Simulation summary

We ran r2SCAN+rVV10 on the In-Sn-Bi compound In3SnBi2 [C2/c, No. 15] and found that its optical reflectivity R at 450 nm is 78 %, its optical reflectivity R at 550 nm is 76 %, its optical reflectivity R at 633 nm is 76 % and its optical reflectivity R at 650 nm is 76 %.

When yttrium copper silicide (YCuSi3) [P2/m, No. 10] is calculated with DFT (r2SCAN), the optical reflectivity R at 450 nm is 52 %, the optical reflectivity R at 550 nm is 55 %, the optical reflectivity R at 633 nm is 55 % and the optical reflectivity R at 650 nm is 55 %.